Simulation summary

crystal  symmetry  functional  E_f [eV per atom]
cubic Rb2KYF6  -  r²SCAN  -3.55
cubic AgSi23  Pm-3n, #223  r²SCAN  0.14
La2Ir4GaSn3  P-4m2  r²SCAN  -0.69
tetragonal Bi14WO24  I4/m, #87  r²SCAN  -1.29
tetragonal ZrPd14In  P4/mmm, #123  r²SCAN  -0.35
hexagonal Pr3Ni13B2  P6/mmm, #191  r²SCAN  -0.32
tetragonal La3YAg4  P4/mmm, #123  r²SCAN  -0.27
tetragonal Ca2Au5Si  I4mm, #107  r²SCAN  -0.54
rhombohedral Li4TmY3Se8  R-3m, #166  r²SCAN  -1.96
Ti2RuCu  P4/mmm  r²SCAN  -0.43
orthorhombic Mg5Rh6Sb  Immm, #71  r²SCAN  -0.60
orthorhombic RbLiSb2Se4  Cmcm, #63  r2SCAN+rVV10  -0.73
cubic praseodymium hexaboride (PrB6)  Pm-3m, #221  r²SCAN  -0.55
trigonal BaCu2Se2  P-3m1, #164  r²SCAN  -0.96
monoclinic Hf4Mn3Ni  P2/m, #10  r²SCAN  -0.10
hexagonal Y3Mg3Pt2Au  P-62m, #189  r²SCAN  -0.91
Zr6Cu16Al7  Fm-3m  r²SCAN  -0.39
orthorhombic LaCrAl4  Pmma, #51  r²SCAN  -0.30
cubic YMgAgIn  F-43m, #216  r²SCAN  -0.41
tetragonal CeBi2O4Te  P4/mmm, #123  r2SCAN+U  -2.03
hexagonal Y3Mg3PdPt2  P-62m, #189  r²SCAN  -0.91
tetragonal Ni8Rh  I4/mmm, #139  r²SCAN  0.00
tetragonal VCo4Al5  P4/mmm, #123  r²SCAN  -0.48
tetragonal Y4Fe3Ga16  P4/mmm, #123  r²SCAN  -0.44
monoclinic FrCr5S8  C2/m, #12  r²SCAN  -1.14
triclinic AuPuF6  P-1, #2  r²SCAN  -2.77
rhombohedral K2RhOs3O12  R-3m, #166  r²SCAN  -1.26
hexagonal GdHPo  P-6m2, #187  r²SCAN  -1.11
monoclinic Cs2RbPuCl6  P2_1/c, #14  r2SCAN+U  -2.38
orthorhombic Cu2HgSnTe2Se2  Fmm2, #42  r2SCAN+rVV10  -0.23
orthorhombic Y2ScRhAl3Ge2  Amm2, #38  r²SCAN  -0.94
Cs2HgZn2H6  P-1  r²SCAN  -0.19